Al3Ni2 [P-3m1, No. 164], vacancy-mediated W diffusion, substitutional on the Al site, paired with V_Al | DFT-r2SCAN (remark: this method missed its lab check) | diffusion activation energy at constant vacancy concentration: 0.95 eV